First-principles data

crystal & space group & case & method & remark & result \\
\hline
Al4Sb3As & P-43m & Cl on As's site, an ordered alloy, in the growth that favours it most, with chemical potentials relative to the elements of -2.47 eV for Cl and -1.22 eV for As & r2SCAN+rVV10 with HSE06 band edges & the defect may not keep this charge in a larger cell; not checked against measurements & defect formation energy of the -1 charge state for E$_{F}$ at the valence band edge 4.33 eV \\
interstitial Si near the interface of SiO2 on Si(001) (model 3) & - & 1.0 Å from interface 1 in a-SiO$_{2}$, bonded to 3 O for q = +2 and to 1 H + 3 Si for q = 0 & HSE06 & one site in one model; the defect moves or rebonds away from this site & net spin magnetic moment in charge state 0 0.00 Bohr magnetons; nearest-neighbour distance of the Si atom (Si–H), q = 0 1.476 angstrom; IAO partial charge on Si (charge state 0) -0.09 e \\
OH-terminated amorphous SiO$_{2}$ (4.1 OH nm⁻²) & - & band of the rock of CH3 bonded to Si (mixed with the symmetric Si-O stretch of O bonded to two Si; the highest in wavenumber of 3 such; 2 modes per cell) at the reacting site after the step O-H* + O-SiMe2(NMe2)* → (O)2SiMe2* + HNMe2 (earlier: SiMe2(NMe2)2 binds at O-H and loses NMe2 as HNMe2), slab model with a cell area of 1.5 nm² & PBEsol & not checked against measurements; one small patch, and a learned potential made the glass; the product may have lower forms; rough, from few k-points & absolute IR intensity A per cell (E ∥ surface, both directions summed) 240 km/mol \\
monoclinic As2Se3 & P21/c & Cr on As's site, on the 4e site with 3 Se neighbours at a mean 2.42 Å, with the pure elements as reservoirs & r2SCAN+rVV10 with HSE06 band edges & not checked against measurements & formation energy (E$_{F}$ = E$_{g}$/2) -0.43 eV; thermodynamically stable charge state at E$_{F}$ = E$_{VBM}$ + E$_{g}$/2 0.00 e \\
Si dangling bond (backed by two Si and one O) with added O near the interface of HfO2/SiO2 on Si(001) & - & 0.5 Å from the bottom SiO$_{2}$/Si(001) interface (interface 4), on the Si side & r2SCAN & one site in one model; the site was built around H, so may be tight; a lower structure may be missing; the passivant also bonds to other atoms; includes a wider rearrangement of the stack; not checked against measurements & binding energy of O relative to a free O atom (positive if bound), charge state -1 before and after binding 7.06 eV; O detachment energy to a free atom (electron chemical potential at the Si valence band top, positive if bound) 6.22 eV; binding energy relative to an isolated O atom with the Fermi level at Si midgap (positive = bound) 6.60 eV; binding energy relative to an isolated O atom with the Fermi level at the Si conduction band minimum (positive = bound) 6.98 eV \\
an N vacancy with added F near the interface of Al2SiO5 on GaN(0001) & - & 0.8 Å into the GaN from interface 2, the N face, (000-1), of GaN against Al2SiO5 & r2SCAN & one site in one model; one charge is only metastable; includes a wider rearrangement of the stack; the same calculation in HSE06 missed its lab check & ε(+2/+1) − E$_{VBM}$, GaN 2.92 eV \\
TiN/o-Hf$_{0.5}$Zr$_{0.5}$O$_{2}$/TiN stack in short circuit ((001)-oriented Pca2_1 film, Ti-terminated (111) electrodes) & - & 8 cation planes thick, ordered alloy, rock-salt TiN strained to fit the film, abrupt single-domain model, polarization counted from cubic fluorite, with W in place of the metal of the electrode's first plane at its top interface, polarized toward the top interface, planes counted from the interface that the polarization points away from & r2SCAN+rVV10 & not checked against measurements & average cation Bader charge in cation layer 1 2.22 e; average cation Bader charge in cation layer 2 2.66 e; average cation Bader charge in cation layer 3 2.67 e; average cation Bader charge in cation layer 4 2.67 e; average cation Bader charge in cation layer 5 2.67 e; average cation Bader charge in cation layer 6 2.67 e \\
atomic Cl adsorbed on Si-terminated tetragonal WSi2(112) precovered with 9.6 F per nm² & - & 1.24 nm² cell & RPBE//rev-vdW-DF2 & the same calculation in rev-vdW-DF2 missed its lab check on clean surfaces; the surface itself rearranges; the layer rearranges into a higher form than its reference, and a lower one may exist; may include a further rebuilding of the surface & E$_{ads}$ (negative if bound) -2.75 eV; change in adsorbate binding energy from the clean surface (positive = weakened, negative = strengthened) 0.74 eV \\